Calculated properties

Q: What does HSE06 give for the neutral point defect v<sub>As</sub> in Y<sub>5</sub>Ni<sub>2</sub>As (space group No. 69) (supercell of 32 atoms)?
A: The mean density of states in a window of roughly ±0.4 eV centred on E<sub>F</sub> is 0.659 states/eV per atom.